Simulation summary

Within r2SCAN+rVV10, CaTl₃K₃Br₈ (R3̄m, No. 166) is found to have a shortest Ca–Br bond length of 2.91 angstrom, a shortest K–Br bond length of 3.24 angstrom and a shortest Tl–Br bond length of 3.30 angstrom.

NaBiMnCl6 (P-31c) was studied in HSE06 hybrid DFT, where its computed electronic band gap equals 4.69 eV.

Sn₃AgCa₂ (Cm, No. 8) was studied in r2SCAN meta-GGA, where its intensity reflection coefficient at 450 nm equals 59 %, its intensity reflection coefficient at 550 nm equals 57 %, its intensity reflection coefficient at 633 nm equals 57 % and its intensity reflection coefficient at 650 nm equals 57 %.

Nb3Cr2Ru (P4/mmm) was studied in r2SCAN meta-GGA, where its Nb 4d partial density of states at the Fermi level per eV per Nb atom equals 0.29, its Cr 3d partial density of states at the Fermi level per eV per Cr atom equals 0.59 and its Ru 4d partial density of states at the Fermi level per eV per Ru atom equals 0.30.